{"compound": "Ge1 Lu1 N1 O2", "space_group": "Imma, No. 74", "method": "HSE06", "mean atomic volume [Å3/atom]": 10.5}
{"compound": "Be4 Mg2 S3 Se3", "space_group": "P3m1, No. 156", "method": "HSE06", "computed E_gap [eV]": 3.92}
{"compound": "Au1 Cu1 Pd2", "space_group": "P4/mmm, No. 123", "method": "r²SCAN", "DOS within ~0.2 eV of E_F [states/eV per atom]": 0.605, "average electron speed at the Fermi level [10⁵ m/s]": 4.902}
{"compound": "Cs2Cu2Cl2IBr", "space_group": "Amm2", "method": "r2SCAN+D4", "formation energy per atom [eV atom⁻¹]": -1.35}
{"compound": "O6 Os1 Sr2", "space_group": "P3̄, No. 147", "method": "LDA", "mean atomic volume [Å3/atom]": 12.0}
{"compound": "Al2 Cr1 N3", "space_group": "C2/m, No. 12", "method": "PBEsol", "average nearest-neighbor distance at the 6-coordinate Al site [Å]": 2.030}
{"compound": "Ag1 Au4 Cu3 Sc4", "space_group": "I4mm, No. 107", "method": "r²SCAN", "density ρ [g/cm^3]": 10.25, "average nearest-neighbor distance [Å]": 2.787, "cell parameter a [Å]": 4.879, "c-axis length [Å]": 17.23, "mean Ag–neighbor distance (10 nearest neighbors) [Å]": 2.845, "mean Cu–neighbor distance (10 nearest neighbors) [Å]": 2.815}
{"compound": "B4 Ca1 Zr1", "space_group": "P6/mmm, No. 191", "method": "BEEF-vdW", "remark": "without LO-TO splitting", "maximum zone-center phonon frequency (no LO-TO splitting) [cm^-1]": 737}
{"compound": "Cd1 Se3 Te1 Zn3", "space_group": "Pmm2, No. 25", "method": "PET-OMat-S (machine-learned potential)", "wavenumber of the lowest-lying optical phonon at the Brillouin zone centre (negative if imaginary) [cm^-1]": 45.41}
{"compound": "Ru3 Zn1", "space_group": "P6̄m2, No. 187", "system": "(101̄0) plane strained biaxially by +1%", "method": "HISS", "computed E_gap [eV]": 0.00}
{"compound": "Cu2 Fe1 Pd1", "space_group": "P4mm, No. 99", "system": "uniaxial strain ε = -2% along [100]", "method": "EAM (force field)", "wavenumber of the lowest-lying optical phonon at the Brillouin zone centre (negative if imaginary) [cm^-1]": 109.1}
{"compound": "InSbF6", "space_group": "C2/m", "method": "PBEsol", "mean atomic volume [Å3/atom]": 18.3}